Simulation summary

Task: estimate the r2SCAN meta-GGA result for Y5Sc4GaGe3 in Cm (remark: the magnetic order is undecided).
Answer: magnetization M 0.33 Bohr magnetons per atom

Task: estimate the r2SCAN meta-GGA result for ErNi2Si2 in I4/mmm (remark: 4f moments left out).
Answer: magnetization M 0.00 Bohr magnetons per atom

Task: estimate the r2SCAN meta-GGA result for CRh3Y in Pm-3m.
Answer: magnetization M 0.00 Bohr magnetons per atom

Task: estimate the r2SCAN meta-GGA result for Cr2Se4Ti in C2/m.
Answer: magnetization M 1.14 Bohr magnetons per atom

Task: estimate the r2SCAN+rVV10 result for I2S2V in P-1.
Answer: magnetization M 0.00 Bohr magnetons per atom

Task: estimate the r2SCAN+U result for CaFeLaO6W in P1.
Answer: magnetization M 0.00 Bohr magnetons per atom

Q: What does HSEsol give for Ag2CuTaTe4 in P-42m?
A: The magnetization M is 0.00 Bohr magnetons per atom.

Q: What does r2SCAN+rVV10 give for Hg4MgSe5 in I-4?
A: The magnetization M is 0.00 Bohr magnetons per atom.